Computed values

[GLLB-SC] ordered Ge0.25Si0.75 in Pmma, +1% uniaxial strain along [100]: calculated VBM–CBM gap = 0.8 eV
[HISS] ordered SnS0.4Se0.4Te0.2 in R3m, on the lattice of Pb5S2Se2Te: calculated Eg (direct) = 0.551 eV
[optPBE-vdW] InPd3 in R-3m: average volume per atom = 17 Å^3/atom
[hybrid DFT (HSE06)] Ba4PoTe3 in Pm-3m, +0.8% biaxial strain in the (001) plane: calculated VBM–CBM gap = 2.3 eV
[TM] Pt2TiS3Se3 in P3m1, -4.5% biaxial strain in the (0001) plane: density of states within about 0.2 eV of the Fermi energy = 0.099 states/eV per atom
[hybrid DFT (HSE06)] WMoO6 in R3m, +1% uniaxial strain along [0001]: calculated VBM–CBM gap = 3.5 eV
[DD-r2SCANH] Ba5P4 in Cmce, +1.5% biaxial strain in the (001) plane: calculated VBM–CBM gap = 1.8 eV
[r2SCAN+rVV10] HfTiS4 in C2/c: average bond length from S to its 3 closest atoms = 2.483 Å
[r2SCAN+rVV10] In3TlF4 in I4mm: me* = 0.32 m_0
[DFT (r2SCAN)] VWC2 in P-6: density of states within about 0.4 eV of the Fermi energy = 0.355 states/eV per atom
[DFT-PBEsol] ordered Cs0.5Rb0.5KS in P4mm: directionally averaged hole effective mass (harmonic mean) = 1.615 m_0, Hill shear modulus = 6.88 GPa, modulus of elasticity (Hill average) = 18.35 GPa, stiffness matrix element C11 = 31.01 GPa, stiffness matrix element C12 = 6.10 GPa
[SG4] YRbTe2 in P-3m1: minimum optical phonon frequency ω_min at the Γ point (imaginary modes negative) = 57.13 cm^-1, mean clamped-ion dielectric constant = 6.773, n∞ (orientational average) = 2.602
[DFT (r2SCAN)] Hg3Se2Te in P3m1, on the lattice of Cd3Se2Te: average nearest-neighbor distance = 2.688 Å, average Hg-site bond length (4 nearest neighbors) = 2.720 Å
[DFT (r2SCAN)] ZnMoTiHf in F-43m: average volume per atom = 17 Å^3/atom
[r2SCAN+D4] AgSbO3 in C2/m: formation energy from the elements = -1.2 eV/atom
[DFT-PBEsol] ordered ZrCuGe0.5Si0.5Sb in P-4m2: density of states within about 0.2 eV of the Fermi energy = 0.209 states/eV per atom, Hill shear modulus = 54.10 GPa, modulus of elasticity (Hill average) = 140.2 GPa, stiffness matrix element C11 = 195.3 GPa, stiffness matrix element C12 = 88.25 GPa, stiffness matrix element C13 = 89.61 GPa